formula & space group & theory & result \\
\hline
Sc2PBi & P63/mmc & r2SCAN & D(E) averaged from about 0.4 eV below to about 0.4 eV above EF 0.428 states/eV per atom \\
Fe3Si4 & C2/m & PBEsol & unit cell dimension a 10.82 angstrom; b-axis length 3.605 angstrom; lattice parameter c 4.638 angstrom; density ρ 5.374 g/cc; mean NN distance 2.278 angstrom; cell angle beta (conventional cell) 107.1 deg \\